Simulation summary

Formula	Space group	Case	Method	Remark	Result
Rb2Sr2AsSb	P4mm	-	GGA-PBEsol	doubtful	average high-frequency dielectric constant 6.253; directionally averaged long-wavelength refractive index 2.501
TaW5Li4	Cmmm	-	r²SCAN	-	mean density of states in a window of roughly ±0.4 eV centred on E_F 0.865 states/eV per atom; highest phonon frequency at q = 0 for the cell used in the calculation 424.8 cm-1
SrAgIn	Imm2	-0.75% biaxial strain in the (001) plane	r²SCAN	-	mean atomic volume 27.3 Å³ per atom
TiCu5	F-43m	-	r²SCAN	-	volumetric mass density 8.099 g/cm3; mean NN distance 2.498 angstrom; length of lattice vector a 6.693 angstrom; avg. NN distance at the Ti site (16 neighbors) 2.806 angstrom
Ti3In	P4/mmm	-	GGA-PBEsol	-	computed energy band gap 0.00 eV
Li4ZnN2	R-3m	-	GGA-PBEsol	-	frequency of the lowest Γ-point optical mode (negative values denote imaginary frequencies) 206.9 cm-1; average high-frequency dielectric constant 5.574; directionally averaged long-wavelength refractive index 2.361; n_e − n_o 0.513
ScGa4AlN6	P3m1	-	OFR2	-	mean atomic volume 11.7 Å³ per atom
K2CuAuO4	Amm2	-	GGA-PBEsol	-	frequency of the lowest Γ-point optical mode (negative values denote imaginary frequencies) 85.00 cm-1
As2SSe2	R-3m	ε_biax = +3% in the (0001) plane	r2SCAN+D3(BJ)	-	frequency of the lowest Γ-point optical mode (negative values denote imaginary frequencies) -61.89 cm-1
SnSiC3	R-3m	on the lattice of GeSiC3	DFT-LDA	-	mean density of states in a window of roughly ±0.2 eV centred on E_F 0.110 states/eV per atom
MoPt	P4/mmm	-	MACE-MPA-0 (machine-learned potential)	-	frequency of the lowest Γ-point optical mode (negative values denote imaginary frequencies) 117.2 cm-1
Na2PbCl4	Cmmm	-	PET-OMAD-S (machine-learned potential)	-	bulk modulus 14 GPa